At the SOGGA level, the (100) surface of WV2O6 (P42/mnm) (9.3 Å film) (remark: doubtful: it includes the strain energy of another functional's geometry) shows a surface energy of 1.11 J/m².
At the HSE06 hybrid DFT level, the (100) surface of YRu2CP (Cmcm) (5.6 Å film) (remark: doubtful: it includes the strain energy of another functional's geometry) shows a surface energy of 2.26 J/m².
At the DFT-LDA level, the (100) surface plane of ZrMnPt2 (No. 139) (6.0 Å thick film) (remark: doubtful: it includes the strain energy of another functional's geometry) shows a surface energy of 2.51 J/m².
At the DFT-LDA level, the (001) surface plane of Ca2PtAs2 (No. 12) (9.6 Å thick film) (remark: doubtful: it includes the strain energy of another functional's geometry) shows a surface energy of 0.75 J/m².